First-principles data

At the r2SCAN+rVV10 level, Bi₂AgSe₃Cl (space group C2/m) shows a shear modulus of 13 GPa and an E of 36 GPa.

At the DFT-r2SCAN level, Zr₂AsO₂ (space group I4/mmm) shows a shear modulus of 79 GPa and an E of 204 GPa.

At the r2SCAN+U+rVV10 level, CrHoTeO₆ (space group P-31c) shows a shear modulus of 85 GPa and an E of 218 GPa.

At the r2SCAN+rVV10 level, Ga₂Ag₂TeSe₃ (space group C2) shows a shear modulus of 16 GPa and an E of 43 GPa.

At the DFT-r2SCAN level, Nb3Ga2 (space group P4/mbm) shows a shear modulus of 107 GPa and an E of 268 GPa.

At the DFT-r2SCAN level, Sc₅N₄ (space group I4/m) shows a shear modulus of 131 GPa and an E of 312 GPa.

According to DFT-r2SCAN, NbSc₃O (space group Pm-3m) has a shear modulus of 51 GPa and an E of 132 GPa.

At the DFT-r2SCAN level, Al₃Zn₃Ti₂ (space group P4mm) shows a shear modulus of 85 GPa and an E of 204 GPa.